{"formula": "interfacial Si dangling bond (O₂Si back-bonds) at the Si(001)/SiO2 interface, structural model 2", "case": "0.9 Å into the amorphous SiO2 from interface 1, total charge 0, reaction: Si-H + NH3 → Si-NH2 + H2", "xc": "r²SCAN", "remark": "one path at one site in one model; not checked against measurements", "initial-state energy EIS referenced to the isolated neutral passivated dangling bond and NH3(g) [eV]": -0.20, "ΔETS relative to a lone neutral passivated DB and NH3 gas [eV]": 1.03, "FS energy vs. lone neutral passivated center and NH3(g) [eV]": 0.26}
{"formula": "silicon dangling bond with back bonds to two oxygen atoms and one silicon atom near the interface of SiO2 with Si0.75Ge0.25(110) strained to match the silicon lattice", "case": "1.4 Å into the amorphous SiO2 from interface 1, total charge 0, reaction: Si-H + NH3 → Si-NH2 + H2", "xc": "RPBE", "remark": "one path at one site in one model; an end point may not be fully relaxed; not checked against measurements", "initial-state energy EIS referenced to the isolated neutral passivated dangling bond and NH3(g) [eV]": 1.06, "FS energy vs. lone neutral passivated center and NH3(g) [eV]": 1.06}
{"formula": "a Si dangling bond (backed by two Si and one O) near the interface of Al2O3 on Si(001)", "case": "0.6 Å into the Si from interface 1, the upper (001) face of Si against Al2O3, total charge 0, reaction: Si-H + NH3 → Si-NH2 + H2", "xc": "r²SCAN", "remark": "one path at one site in one model; the bonds that change differ from those named; not checked against measurements", "initial-state energy EIS referenced to the isolated neutral passivated dangling bond and NH3(g) [eV]": 0.17, "ΔETS relative to a lone neutral passivated DB and NH3 gas [eV]": 1.20}